With r2SCAN, we obtain for CsCl-type HoRh a Drude plasma energy of 4.7 eV, an rms Fermi velocity of 0.61 ×10⁶ m/s, an Allen–Dynes logarithmically averaged phonon energy of 9.4 meV, a λ-weighted rms phonon frequency √⟨ω²⟩ of 12 meV, a λ⟨ω²⟩ of 16 meV² and an energy below which phonons contribute 50% of the EPC constant λ of 10 meV.
Calculations on Nb3S5 (space group #1) with r2SCAN+SOC (remark: The undoped crystal's own electrons and holes change the coefficient by 10 μV/K or more up to 10²⁰ per cm³ at 300 K, up to 10²⁰ at 600 K and up to 10²⁰ at 900 K, and the second set's often at heavier doping and lower temperature too. Those values hang on the overlap, and on giving electrons and holes the same relaxation time. r2SCAN can close a real gap. HSE06 gives these bands no gap) yield an undoped Seebeck coefficient α at 300 K (scattering rate ∝ DOS) of 99 uV/K, an undoped Seebeck coefficient α at 600 K (scattering rate ∝ DOS) of 85 uV/K and an undoped Seebeck coefficient α at 900 K (scattering rate ∝ DOS) of 66 uV/K.
Calculations on Mg2TaN3 (space group #36) with r2SCAN yield a C44 of 74.2 GPa, a C55 of 73.0 GPa and a C66 of 56.3 GPa.
With r2SCAN+U, we obtain for BaMgNiF6 (space group #163) a distance to the convex hull of 28 meV per atom and a theoretical density of 4.10 g/cm3.